Computed values

Formula & Space group & Case & Method & Result \\
\hline
W₂C & P3̄1m & biaxially strained by +2.4% in the (101̄0) plane, cell otherwise fixed & DFT-PBEsol & D(E) averaged from about 0.2 eV below to about 0.2 eV above EF 0.610 states/eV per atom; energy difference ΔE with respect to the unstrained lattice 34.77 meV per atom; direction-averaged in-plane stress σip (positive for tension) 17.79 GPa \\
NiPdSi₂ & P2₁ & uniaxial strain ε = -0.75% along [001] & DFT (LDA) & V/N 12 Å³/atom \\